DFT results

Crystal & Symmetry & Case & Theory & Volume [Å³/atom] \\
\hline
AgCdNaSe$_{4}$Sn & C2 & pressure: 2 GPa & PET-OMat-S (machine-learned potential) & 26 \\